Computed values

- amorphous InGaZnO4 of low density (4.75 g/cm³), Ga atom (neighbours O at 1.92, 1.94, 1.99 and 1.99 Å; H at 1.66 Å; nearest metal Zn at 2.71 Å; 1.66 Å from the defect) at an O vacancy holding one H (charge -1; as H on metal; the missing O was bonded to 1 In, 1 Ga and 2 Zn; nearest metals Zn at 1.7 Å, Ga at 2.0 Å, Zn at 2.3 Å, In at 2.5 Å and Zn at 3.2 Å): LAK on r²SCAN geometries (remark: such values missed their lab check; a learned potential made the glass; it may ionize in a larger cell; metals trap two of the electrons, and in HSE06 such forms are almost never as stable as charge +1) quadrupole coupling C_Q of ⁷¹Ga 13.8 MHz, field-gradient asymmetry η 0.34